[rev-vdW-DF2] Hf2S3Se (P3m1), Cl substituting for S (site 3 of 3), 1 in 12 (remark: doubtful): net spin magnetic moment per cell = 0.322 μ_B, maximum site-projected spin moment = 0.052 μ_B